First-principles data

When MgSn2ZnTe4 (space group P2/m) is calculated with DFT (PBEsol), the bulk modulus K is 51 GPa. We ran HSE06+D3 on C8H9NOS (space group P-1) (remark: doubtful) and found that its directional harmonic mean hole mass ⟨1/mh*⟩⁻¹ is 2.854 m₀. We ran PET-OMat-S (machine-learned potential) on thortveitite-type indium digermanate (+3% shear strain between [001] and [010]) and found that its E(ε) − E(0) is 2.339 meV/atom and its τ_shear is 1.843 GPa. We ran v2-sregTM on TiPt4S3Se7 (space group P3m1) and found that its calculated energy band gap is 0.0 eV. When C6H3F3 (space group C2/c) is calculated with rev-vdW-DF2, the heat of formation is -0.5 eV atom⁻¹. When MgZnO2 (space group R3m) is calculated with DFT (r2SCAN), the static dielectric constant ε0 is 7. We ran DFT (PBEsol) on Fe2WCSn (space group P4/mmm) and found that its C13 is 101.0 GPa, its C33 is 536.8 GPa, its C44 is 83.77 GPa, its maximum spin magnetic moment on a single atom is 1.712 μ_B, its ν (Hill average) is 0.288 and its polycrystalline longitudinal elastic wave velocity vl is 5.711 km s⁻¹. When CdZn5SSe5 (space group P3m1) (-2.4% uniaxial strain along [11-20]) is calculated with Stillinger-Weber (force field), the E(ε) − E(0) is 3.349 meV/atom and the uniaxial normal stress (compression negative) is -1.893 GPa. We ran DFT (PBEsol) on Cd2ZnS3 (space group Cc) and found that its bulk modulus K is 67 GPa. We ran rev-vdW-DF2 on Hf3NbSe8 (space group P-6m2) and found that its heat of formation is -1.1 eV atom⁻¹. We ran hybrid DFT (HSE06) on PbSrSTe (space group R3m) and found that its θD from the mean sound velocity is 210.5 K. When Li2AgAsI6 (space group R-3) is calculated with MACE-MPA-0 (machine-learned potential) (remark: without LO-TO splitting), the highest-frequency Γ mode without LO–TO splitting is 189 cm-1. We ran HSE03 on alpha-B (space group R-3m) (-0.8% uniaxial strain along [11-20]) and found that its calculated energy band gap is 1.8 eV. As measured, unstrained B (β-rhombohedral, R-3m) has a band gap of 1.56 eV (intrinsic, approximate). When MoPt2Se5Te (space group Cm) is calculated with LAK, the calculated minimum direct band gap is 0.274 eV. When FeCuSbAsS6 (space group R3) is calculated with PBEsol+SOC, the net spin moment is 0.0 μB/atom. When BeIn2SiN4 (space group I-42m) is calculated with DFT (PBEsol), the θD from the mean sound velocity is 561.9 K. When Co5Al4Ge (space group P4/mmm) is calculated with PBEsol+DMFT, the largest long-lived d-shell local moment in the paramagnetic state is 0.293 μ_B, the max. instantaneous d moment is 1.341 μ_B and the mass enhancement m*/m is 1.482. When PbTaNbV2O11 (space group R3m) (+1% biaxial strain in the (0001) plane) is calculated with DFT (r2SCAN), the out-of-plane strain ε⊥ for the (0001) orientation is -0.825 %. When a sheet of nickel dichloride is calculated with DFT (PBEsol), the EA is 5.4 eV. We ran DFT (PBEsol) on Ti3Sn (space group Pm-3m) (+3.38% shear strain between [110] and [001]) (remark: doubtful) and found that its average vF is 1.907 10⁵ m/s. We ran PBEsol+DMFT on Sc6Ru3Pt2 (space group Immm) and found that its largest long-lived d-shell local moment in the paramagnetic state is 0.048 μ_B, its max. instantaneous d moment is 1.421 μ_B and its mass enhancement m*/m is 1.026. We ran hybrid DFT (HSE06) on U2RhTl8 (space group P4/mmm) (remark: doubtful: it includes the strain energy of another functional's geometry) and found that its heat of formation is 0.2 eV atom⁻¹. We ran SevenNet-l3i5 (machine-learned potential) on CsAcS2 (space group P63/mmc) (remark: without LO-TO splitting) and found that its highest-frequency Γ mode without LO–TO splitting is 209 cm-1. We ran TPSS on Hf3TiO8 (space group P-4m2) (remark: doubtful: it includes the strain energy of another functional's geometry) and found that its heat of formation is -3.4 eV atom⁻¹.